{"formula": "perovskite SrMoO3", "sg": "Pm-3m, cubic", "xc": "PBE", "density [g cm⁻³]": 6.029, "average distance from each atom to its closest neighbor [Å]": 2.163, "lattice parameter a [Å]": 3.996, "mean distance between the strontium site and the 12 closest atoms [Å]": 2.825, "expt.": "density 6.127 g/cm³ (cubic perovskite, theoretical density), a = 3.975 Å (perovskite)"}
{"formula": "CuZnO2", "sg": "P3m1, trigonal", "xc": "PBE", "density [g cm⁻³]": 5.525, "average distance from each atom to its closest neighbor [Å]": 1.981, "lattice parameter a [Å]": 3.246, "unit-cell parameter c [Å]": 10.60, "mean distance between the copper site and the 4 closest atoms [Å]": 1.982}
{"formula": "Ta2V3MoC6", "sg": "P3m1, trigonal", "xc": "PBEsol", "density [g cm⁻³]": 9.687, "average distance from each atom to its closest neighbor [Å]": 2.117, "lattice parameter a [Å]": 3.034, "unit-cell parameter c [Å]": 14.68, "mean distance between the vanadium site and the 6 closest atoms [Å]": 2.100}
{"formula": "LiNbO3", "sg": "Cmcm, orthorhombic", "xc": "PBE", "density [g cm⁻³]": 3.432, "average distance from each atom to its closest neighbor [Å]": 1.913, "lattice parameter a [Å]": 6.607, "b [Å]": 7.643, "unit-cell parameter c [Å]": 5.667, "smallest separation between any niobium atom and another atom [Å]": 1.785, "expt.": "LiNbO3 (point group 3m, R3c): density 4.7 g/cm³ (single crystal)"}
{"formula": "ordered Zn0.75Cd0.25F2", "sg": "Pm-3m, cubic", "xc": "PBE", "density [g cm⁻³]": 5.484, "average distance from each atom to its closest neighbor [Å]": 2.231, "lattice parameter a [Å]": 5.186, "mean distance between the zinc site and the 8 closest atoms [Å]": 2.224}
{"formula": "ordered PbS0.75Te0.25", "sg": "Cm, monoclinic", "xc": "PBEsol", "density [g cm⁻³]": 6.553, "average distance from each atom to its closest neighbor [Å]": 2.828, "lattice parameter a [Å]": 15.60, "b [Å]": 4.467, "unit-cell parameter c [Å]": 9.798, "β (conventional cell) [deg]": 128.6}
{"formula": "PtRuGeSi", "sg": "P21, monoclinic", "xc": "PBE", "density [g cm⁻³]": 11.44, "average distance from each atom to its closest neighbor [Å]": 2.534, "lattice parameter a [Å]": 4.811, "b [Å]": 4.846, "unit-cell parameter c [Å]": 4.950, "β (conventional cell) [deg]": 92.95}
{"formula": "rock salt ScN", "sg": "Fm-3m, cubic", "case": "[001] axis strained uniaxially by +1%", "xc": "PBE", "density [g cm⁻³]": 4.256, "average distance from each atom to its closest neighbor [Å]": 2.248, "minimum first-shell distance around Sc [Å]": 2.248, "longest Sc bond length in the first coordination shell [Å]": 2.276, "average strain perpendicular to the loading direction [%]": -0.206, "expt.": "unstrained ScN (cubic, Fm-3m): density 4.21 g/cm³ (theoretical (fully dense) density)"}